Simulation summary

Q: What does PBE0-D3(BJ)/SMD//B3LYP-D4 give for HF$_2$⁻-mediated scission of the Si–Sb bond in Si(OH)$_3$–SbH$_2$ in water (Si:Sb cluster model) (3 added explicit waters, c(etchant) = 1 mol/L, along the associative path) (remark: this method missed its lab check; in ωB97M-V/SMD it lies below a neighboring minimum, so is no barrier from that side)?
A: The Gibbs energy of the second transition state relative to the separated reactants (Si-Sb breaks, 25 °C) is 28.7 kJ/mol.

Q: What does ωB97M-V/SMD//B3LYP-D4 give for aqueous Si-N scission with HF as the etching species (SiF$_3$-NHSi(CH$_3$)$_3$ cluster for SiCN) (3 added explicit waters, c(etchant) = 1 mol/L, along the associative path) (remark: this method missed its lab check; in ωB97M-V/SMD it lies below a neighboring minimum, so is no barrier from that side)?
A: The Gibbs energy of the second transition state relative to the separated reactants (H transfer, 25 °C) is 2.0 kJ/mol.

Task: estimate the PBE0-D3(BJ)/SMD//B3LYP-D4 result for aqueous Al-Sb scission with H$_3$PO$_4$ as the etching species (Al(OH)$_2$(H$_2$O)-SbH$_2$ cluster for AlSb) (3 additional explicit H₂O, etchant at 1 mol L⁻¹, path starting with binding of the new group at the metal center) (remark: this method missed its lab check; includes the metal's uptake of water; the metal may hold too few waters).
Answer: Gibbs energy of the second transition state relative to the separated reactants (Al-Sb breaks, 25 °C) -14.6 kJ/mol, Gibbs energy of the second intermediate relative to the separated reactants (with the bond broken and a new group other than water on the metal, 25 °C) -46.1 kJ/mol and Gibbs energy of the third transition state relative to the separated reactants (H transfer, 25 °C) -43.8 kJ/mol

Task: estimate the LC-ωPBE-D3(BJ)/SMD//B3LYP-D4 result for oxidation of the Si-Si bond of SiF$_3$-SiH$_3$ (Si cluster model) by H$_2$O$_2$(aq) with F⁻(aq) (multi-step oxidation pathway, 3 extra explicit waters, 1 mol L⁻¹ pre-associated etchant) (remark: this method missed its lab check; in ωB97M-V/SMD it lies below a neighboring minimum, so is no barrier from that side).
Answer: Gibbs energy of the second transition state relative to the separated reactants (Si-O forms and 2 H transfers, 25 °C) 21.5 kJ/mol

Q: What does r2SCAN-D4/SMD//B3LYP-D4 give for the oxidation of the In–P bond in the InP cluster model In(OH)$_2$(H$_2$O)-PH$_2$ by H$_2$O$_2$ in aqueous solution (explicit solvation by 2 extra waters, 1 molar etchant, oxidation in more than one elementary step) (remark: this method missed its lab check; no saddle was found, so a constrained structure stands in for it; includes the metal's uptake of water; the metal may hold too few waters)?
A: The Gibbs energy of the second transition state relative to the separated reactants (In-O forms, 25 °C) is -320.8 kJ/mol.

Task: estimate the ωB97M-V/C-PCM//B3LYP-D4 result for Ge–O bond cleavage of the Ge(GeH$_3$)$_2$(OH)–OGeH$_3$ cluster (native GeOx model) by HCl in water (3 more waters included explicitly, 1 mol dm⁻³ etchant with its components already associated, proceeds associatively) (remark: this method missed its lab check; in ωB97M-V/SMD it lies below a neighboring minimum, so is no barrier from that side).
Answer: Gibbs energy of the second transition state relative to the separated reactants (Ge-O breaks, 25 °C) 3.5 kJ/mol

Task: estimate the ωB97M-V/C-PCM//B3LYP-D4 result for Ge–Ge bond cleavage by water in the Ge cluster model GeH$_2$(GeH$_3$)-GeH$_3$ in the aqueous phase (pure water, 4 explicit water molecules added, direct reaction, no adduct formed) (remark: this method missed its lab check; in ωB97M-V/SMD it lies below a neighboring minimum, so is no barrier from that side).
Answer: Gibbs energy of the second transition state relative to the separated reactants (H transfer, 25 °C) 173.9 kJ/mol

Task: estimate the r2SCAN-D4/SMD//B3LYP-D4 result for the aqueous cleavage of the Ti-N bond of Ti(OH)3-NHTi(OH)3 (a cluster model of the oxidised surface of a nitride of Ti) by HBr (3 further explicit waters, etchant at 1 mol/L, its parts already together, a path on which the metal first binds the new group) (remark: this method missed its lab check; no saddle was found, so a constrained structure stands in for it; includes the metal's uptake of water; the metal may hold too few waters; forms with a further bridge, which can be much lower, were left out).
Answer: Gibbs energy of the second transition state relative to the separated reactants (Ti-N breaks, 25 °C) -25.9 kJ/mol

Task: estimate the ωB97M-V/SMD//B3LYP-D4 result for aqueous Ga-P scission with HCl as the etching species (GaCl$_2$(H$_2$O)-PH$_2$ cluster for GaP) (pathway with the new ligand coordinating to the metal first, 3 additional explicit waters, preformed etchant complex at 1 mol/L) (remark: this method missed its lab check; the vibrations don't confirm a saddle; includes the metal's uptake of water; the metal may hold too few waters).
Answer: Gibbs energy of the second transition state relative to the separated reactants (Ga-Cl forms, 25 °C) 13.4 kJ/mol

Task: estimate the PBE0-D3(BJ)/SMD//B3LYP-D4 result for the aqueous cleavage of the Si-Si bond of Si(OH)3-SiH2PH2 (a cluster model of phosphorus-doped silicon) by OH⁻ (3 further explicit waters, etchant at 1 mol/L, associative path) (remark: this method missed its lab check; in ωB97M-V/SMD it lies below a neighboring minimum, so is no barrier from that side).
Answer: Gibbs energy of the second transition state relative to the separated reactants (Si-Si breaks, 25 °C) 18.9 kJ/mol

Q: What does ωB97M-V/SMD//B3LYP-D4 give for the breaking of the In-O bond in a cluster model of In$_2$O$_3$, In(OH)F(H$_2$O)-OIn(OH)$_2$(H$_2$O), by HF with H$_3$O⁺ participation in the aqueous phase (pathway with the new ligand coordinating to the metal first, 3 additional explicit waters, preformed etchant complex at 1 mol/L) (remark: this method missed its lab check; a structure keeps a stray imaginary mode; includes the metal's uptake of water; the metal may hold too few waters; forms with a further bridge, which can be much lower, were left out)?
A: The Gibbs energy of the second transition state relative to the separated reactants (In-O forms and In-O breaks, 25 °C) is -107.3 kJ/mol.

Q: What does ωB97M-V/SMD//B3LYP-D4 give for the aqueous cleavage of the Si-H bond of SiH(NH2)2-H (a cluster model of hydrogen-rich nitride or polysilazane) by water (associative route in pure H₂O, 3 explicit waters in addition to the reactants) (remark: this method missed its lab check; in ωB97M-V/SMD it lies below a neighboring minimum, so is no barrier from that side)?
A: The Gibbs energy of the second transition state relative to the separated reactants (2 H transfers, 25 °C) is 50.7 kJ/mol.

Q: What does ωB97M-V/SMD//B3LYP-D4 give for HF-mediated aqueous Si-O bond scission in Si(OH)$_3$-OSi(CH$_3$)$_3$, modelling a silylated oxide or a low-k film (3 added explicit waters, c(etchant) = 1 mol/L, along the associative path) (remark: this method missed its lab check; in ωB97M-V/SMD it lies below a neighboring minimum, so is no barrier from that side)?
A: The Gibbs energy of the second transition state relative to the separated reactants (H transfer, 25 °C) is 45.5 kJ/mol.

Q: What does ωB97M-V/SMD//B3LYP-D4 give for Ge–O bond cleavage of the Ge(GeH$_3$)(OH)$_2$–OGeH$_3$ cluster (native GeOx model) by HF in water (3 added explicit waters, c(etchant) = 1 mol/L, along the associative path) (remark: this method missed its lab check; in ωB97M-V/SMD it lies below a neighboring minimum, so is no barrier from that side)?
A: The Gibbs energy of the second transition state relative to the separated reactants (2 H transfers, 25 °C) is 50.0 kJ/mol and the Gibbs energy of the third transition state relative to the separated reactants (H transfer, 25 °C) is 44.2 kJ/mol.

Q: What does r2SCAN-D4/SMD//B3LYP-D4 give for Ge–Ge bond oxidation in GeH(GeH$_3$)(OH)-GeH$_3$ (a germanium cluster model) by H$_2$SO$_5$ in aqueous solution (multi-step oxidation pathway, 3 extra explicit waters, 1 mol L⁻¹ pre-associated etchant) (remark: this method missed its lab check; in ωB97M-V/SMD it lies below a neighboring minimum, so is no barrier from that side)?
A: The Gibbs energy of the second transition state relative to the separated reactants (H transfer, 25 °C) is 13.5 kJ/mol.

Q: What does DLPNO-CCSD(T)/CBS//B3LYP-D4 plus ωB97M-V/SMD solvation give for the aqueous-phase hydrolysis of the Si-O linkage by water in the Si(OSiH$_3$)(OH)$_2$-OSiH$_3$ cluster representing SiO$_2$ (associative route in pure H₂O, 2 explicit waters in addition to the reactants) (remark: this method missed its lab check; in ωB97M-V/SMD it lies below a neighboring minimum, so is no barrier from that side)?
A: The Gibbs energy of the second transition state relative to the separated reactants (H transfer, 25 °C) is 100.4 kJ/mol and the Gibbs energy of the third transition state relative to the separated reactants (Si-O breaks and 2 H transfers, 25 °C) is 102.6 kJ/mol.